Calculated properties

Li3Ca2PN4 (P21), (10-1)-oriented surface by DFT-r2SCAN → E_vac − E_VBM 2.06 eV
GaAl3O6 (Ia-3) by DFT-r2SCAN → E_form -2.95 eV per atom
Ca3Gd10Zr3S24 (P2/m) by DFT-r2SCAN (remark: the magnetic order is undecided) → net spin moment 0.00 μB/atom
PdCu3Zn2 (C2/m) by DFT-r2SCAN → D_calc 9.33 g/cm³, E_compound − E_competing phases 45 meV atom⁻¹, cohesion energy 3.33 eV per atom, DOS(EF) 0.30 per eV per atom
TiZnSb2 (I-42d) by HSE06+D3 → volume 28.3 Å³ per atom
NiHf11O24 (P-1) by DFT-r2SCAN → K0 223 GPa
Ca3GeTe4 (R3m), (11-20)-oriented surface by r²SCAN+rVV10 → surface energy per unit area 0.57 J m-2
Y2NiZn (Amm2) by MS2 → E_form -0.31 eV per atom
AgScHf2S6 (P-31m) by r²SCAN+rVV10 → D_calc 5.46 g/cm³, E_compound − E_competing phases 25 meV atom⁻¹, cohesion energy 5.57 eV per atom
Nb6Si2O11 (R-3m) by DFT-r2SCAN → net spin moment 0.00 μB/atom
L12 Pt3Sn (Pm-3m), (111) surface, slab: large by DFT-r2SCAN → H adsorption energy (r2SCAN) -0.71 eV, S adsorption energy (r2SCAN) -1.45 eV, r2SCAN adsorption energy of H relative to that of S 0.74 eV
NiTi11O24 (Pmma) by DFT-r2SCAN → volume 10.3 Å³ per atom
MnFeAs (F-43m) by DFT-r2SCAN → net spin moment 0.67 μB/atom
Pb8PtO8 (P-4m2) by r²SCAN+rVV10 → D_calc 8.67 g/cm³, E_compound − E_competing phases 155 meV atom⁻¹, cohesion energy 4.20 eV per atom
sudburyite (PdSb), (10-10)-oriented surface by DFT-r2SCAN → work function 4.68 eV
LuTaO4 (P2/c) by DFT-HSE06 → calculated electronic band gap 6.04 eV